{"compound": "O vacancy with 2 N in place of 2 O beside it near the interface of amorphous HfO2 on amorphous InGaZn4O7", "system": "depth in a-HfO2 = 0.2 Å, relative to interface 1", "method": "HSE06", "remark": "one site in one model; shallow levels aren't counted; the defect moves or rebonds away from this site", "stable charge state at the a-InGaZn4O7 VBM [e]": 4, "equilibrium defect charge in the n-type limit, E_F = E_C of amorphous InGaZn4O7 [e]": 1}